crystal & system & method & remark & IR intensity per cell from the dynamic dipole normal to the surface [km/mol] \\
\hline
α-cristobalite SiO$_2$(101) surface with 4.9 single silanol groups per nm² & band of the Si-O stretch of OH bonded to Si (one mode per cell) at the reacting site after the step O-SiMe3* + GaMe3 → O-GaMe2* + SiMe4 (earlier: SiMe3(NMe2) binds at O-H and loses NMe2 as HNMe2), slab model with a cell area of 1.6 nm² & rev-vdW-DF2 & not checked against measurements; the product may have lower forms & 49 \\